Task: estimate the r2SCAN+rVV10 result for the reaction Zr* + 4 F* + TMEDA(g) → Zr vacancy + ZrF4(TMEDA)(g) (TMEDA = tetramethylethylenediamine) at a top Zr atom (originally bonded to 6 F; already out on the surface, 6.4 Å from its lattice site) on fluorinated monoclinic ZrO2(-111) surface at a F coverage of 18.0 nm⁻² (for a reconstructed variant of the surface, lateral cell area 1.33 nm²) (remark: not checked against measurements; the surface has many rebuilt forms, and lower ones may exist; the surface is metastable, as it has a lower form).
Answer: overall reaction energy per atom removed 0.49 eV